Calculations on MgZn3Pt2O8 [No. 35] with the study of doping limits (r2SCAN, against HSE06's band edges) yield a p-type Fermi-level pinning energy above the valence-band maximum of 0.78 eV, an upper limit of the Fermi level under n-type doping, measured down from the CBM of 1.08 eV and a doping limit (lesser of n-type and p-type) of 0.78 eV.